transition-state theory on ωB97M-V//r2SCAN+rVV10 run on amorphous SiO2 with 4.1 OH per nm², reaction O-[C2H6ClSi]* + HfCl4 → O-HfCl3* + [C2H6ClSi]Cl at a full inhibitor layer of dichlorodimethylsilane (bound by SiMe2Cl2 + H* → SiC2H6Cl* + HCl; 2.8 per nm²), less one molecule per cell,, 1.45 nm² cell, gas at 10 Pa (remark: not checked against measurements; one patch of a glass that a learned potential made; the slab has a lower form; with estimated vibrations) finished: log10 of the first-order rate constant for reaction of the adsorbed species, in s⁻¹, at 250 °C = -8.0